DFT results

1. a-InGaZnO<sub>4</sub> obtained at a quenching rate of 3 K ps⁻¹, O atom (bonded to 1 Ga and 3 Zn at 1.90 to 2.07 Å), defect-free, melt-quenched sample 2: LAK on r²SCAN geometries (remark: such values missed their lab check; a learned potential made the glass) C_Q(¹⁷O) 3.11 MHz